LiCu2F4 (space group Fd-3m) / DFT-LDA / formation energy per atom -1.96 eV atom⁻¹
La₂Rh₄IrAs₃ (space group P-4m2, No. 115) / DFT-LDA (remark: doubtful: it includes the strain energy of another functional's geometry) / formation energy per atom -0.78 eV atom⁻¹
SrPdFeAs2 (space group F222) / WC (remark: doubtful: it includes the strain energy of another functional's geometry) / formation energy per atom -0.65 eV atom⁻¹
Mg₂Zn₅S₅Se₂ (space group Cm, No. 8) / PET-OMat-S (machine-learned potential) / formation energy per atom -0.95 eV atom⁻¹
HfVCo2B6 (space group C2/m) / r²SCAN / formation energy per atom -0.60 eV atom⁻¹
La₂STeH₂ (space group P-3m1, No. 164) / HSE (remark: doubtful: it includes the strain energy of another functional's geometry) / formation energy per atom -1.62 eV atom⁻¹
Ni5PdSi3 (space group Amm2) / r²SCAN / formation energy per atom -0.50 eV atom⁻¹
CaCoNiGe₂ (space group I-4m2, No. 119) / r²SCAN / formation energy per atom -0.49 eV atom⁻¹
Au5Al (space group P4/mmm) / GGA-PBEsol / formation energy per atom -0.16 eV atom⁻¹
Al₅PtPd₂ (space group I4/mmm, No. 139) / HSE / formation energy per atom -0.80 eV atom⁻¹
CsNaO₂ (space group C2/c, No. 15) / HSE / formation energy per atom -0.97 eV atom⁻¹
Fe₆Pt₃PdNi₂ (space group P4/mmm, No. 123) / SevenNet-0 (machine-learned potential) / formation energy per atom -0.07 eV atom⁻¹